HSE run on ReTaSi (P31m) finished: mean density of states in a window of roughly ±0.4 eV centred on E_F = 0.465 states/eV per atom